Simulation summary

TaNbCSe2 (Cm) by PET-OMat-S (machine-learned potential) (remark: doubtful: it includes the strain energy of another functional's geometry) => enthalpy of mixing ΔH_mix from the R-3m end members Nb2CSe2 and Ta2CSe2 -5.568 meV per atom